First-principles data

Formula	Symmetry	System	Method	Remark	Surface energy [J/m²]
Ni2GaAl	Fm-3m	(211) surface, no spin	DFT-r2SCAN	-	1.85
monoclinic Cu3 Mg2 O6 Sb1	C2/m, #12	(331̄) slab	DFT-r2SCAN	-	1.22
α-GeTe	R3m	(11-20) surface	r2SCAN+rVV10	-	0.47
(CS2)(S12)	R-3m	(10-10) surface	r2SCAN+rVV10	-	0.16
orthorhombic zinc uranate (ZnUO₄)	Pbcn, #60	(001) slab	DFT-r2SCAN	-	0.82
RaAcS2	R-3m	(0001) surface	DFT-r2SCAN	-	0.69
monoclinic Ir1 Mg1 O8 Sb1 Sn1 Zn1	P2, #3	(111) slab	DFT-r2SCAN	may be polar	1.12
rhombohedral Se1 Sn2 Te2	R3̄m, #166	(0001) slab	DFT-r2SCAN	-	0.05
triclinic Cu8 Os1 Se12 Si3	P1, #1	(11̄0) slab	DFT-r2SCAN	-	0.35
ε-dititanium nitride	-	(310) slab	DFT-r2SCAN	-	2.61
triclinic Ca1 Li4 Mg2 N6 Si2	P1̄, #2	(011) slab	DFT-r2SCAN	-	1.11
rhombohedral manganese gallate (MnGa₂O₄)	R3̄, #148	(145̄0) slab	r2SCAN+U	-	1.24
tetragonal Pt2 Ta1 W1	I4̄m2, #119	(116) slab	DFT-r2SCAN	perhaps lowered by a distortion	2.34
orthorhombic Ba1 Hg1 Se2	Pmc2₁, #26	(110) slab	r2SCAN+rVV10	-	0.58
Co3Be2Si	P-3m1	(10-10) surface, no spin	DFT-r2SCAN	-	3.31
monoclinic Hg8 Pd20 Ta11	Cm, #8	(001) slab	r2SCAN+rVV10	-	0.52